Calculated properties

We ran PBEsol on Mn2CoSn (F-43m) (remark: doubtful; without LO-TO splitting) and found that its highest optical phonon frequency at Γ is 245 cm-1.
We ran r2SCAN on tetragonal MgBe4SSe4 (I-4m2, No. 119) (remark: without LO-TO splitting) and found that its highest optical phonon frequency at Γ is 594 cm-1.
We ran PET-OMat-S (machine-learned potential) on orthorhombic Ga5AlP4Bi2 (Pmm2, No. 25) (remark: without LO-TO splitting) and found that its highest optical phonon frequency at Γ is 386 cm-1.
We ran PET-OMat-S (machine-learned potential) on trigonal CaYNi2As2 (P-3m1, No. 164) (remark: without LO-TO splitting) and found that its highest optical phonon frequency at Γ is 261 cm-1.
When Fe2PtPd (Cmmm) is calculated with r2SCAN (remark: without LO-TO splitting), the highest optical phonon frequency at Γ is 251 cm-1.
We ran r2SCAN on AuLi4 (I4/mmm) (remark: without LO-TO splitting) and found that its highest optical phonon frequency at Γ is 412 cm-1.
We ran PBEsol on Sc2Pd2PBiO2 (P4mm) (remark: without LO-TO splitting) and found that its highest optical phonon frequency at Γ is 544 cm-1.
When cubic CuSn2 (Fm-3m, No. 225) is calculated with PBEsol (remark: without LO-TO splitting), the highest optical phonon frequency at Γ is 133 cm-1.
We ran MACE-MPA-0 (machine-learned potential) on trigonal Al4N3P (P3m1, No. 156) (using the Ga4N3P cell parameters) (remark: without LO-TO splitting) and found that its highest optical phonon frequency at Γ is 709 cm-1.
We ran rVV10 on InSbS3 (Cmc21) (+2.4% uniaxial strain along [010], other dimensions held) (remark: without LO-TO splitting) and found that its highest optical phonon frequency at Γ is 292 cm-1.
We ran PET-OMat-S (machine-learned potential) on TiZn2Ga (P4/mmm) (remark: without LO-TO splitting) and found that its highest optical phonon frequency at Γ is 265 cm-1.
When tetragonal SnTiGe2Te2 (P4mm, No. 99) is calculated with r2SCAN (remark: without LO-TO splitting), the highest optical phonon frequency at Γ is 214 cm-1.
We ran rVV10 on monoclinic P2Se (P21/m, No. 11) ((001) biaxial strain, ε∥ = +1.5%, ε⊥ = 0) (remark: without LO-TO splitting) and found that its highest optical phonon frequency at Γ is 432 cm-1.
When AsSeI (P3m1) is calculated with rev-vdW-DF2 (remark: without LO-TO splitting), the highest optical phonon frequency at Γ is 231 cm-1.
We ran optPBE-vdW on trigonal HgSnSe (P3m1, No. 156) (remark: without LO-TO splitting) and found that its highest optical phonon frequency at Γ is 155 cm-1.
When trigonal CaScCu2Si2 (P-3m1, No. 164) (using the CaScCu2Ge2 cell parameters) is calculated with MACE-MPA-0 (machine-learned potential) (remark: without LO-TO splitting), the highest optical phonon frequency at Γ is 261 cm-1.
We ran r2SCAN on monoclinic Ge5SSe2Te2 (Cm, No. 8) (remark: without LO-TO splitting) and found that its highest optical phonon frequency at Γ is 256 cm-1.
We ran r2SCAN on orthorhombic BaCa (Cmmm, No. 65) (remark: without LO-TO splitting) and found that its highest optical phonon frequency at Γ is 117 cm-1.
We ran MACE-MPA-0 (machine-learned potential) on tetragonal MnFeAl2 (P4/mmm, No. 123) ((100) biaxial strain, ε∥ = +2%, ε⊥ = 0) (remark: without LO-TO splitting) and found that its highest optical phonon frequency at Γ is 293 cm-1.
We ran HSE06 on trigonal Pb2SiGe3 (P3m1, No. 156) (remark: without LO-TO splitting) and found that its highest optical phonon frequency at Γ is 330 cm-1.
We ran rVV10 on trigonal WTiS3Te (P3m1, No. 156) (remark: without LO-TO splitting) and found that its highest optical phonon frequency at Γ is 366 cm-1.
When W5Ag (Cmmm) (-2% biaxial strain in the (001) plane) is calculated with PBEsol (remark: without LO-TO splitting), the highest optical phonon frequency at Γ is 206 cm-1.
We ran PBEsol on tetragonal MgHgSn2P4 (I-4, No. 82) ([001] axis strained by +1.6%, remaining dimensions unchanged) (remark: without LO-TO splitting) and found that its highest optical phonon frequency at Γ is 354 cm-1.
We ran rVV10 on W3Se4Te2 (P-3m1) (remark: without LO-TO splitting) and found that its highest optical phonon frequency at Γ is 249 cm-1.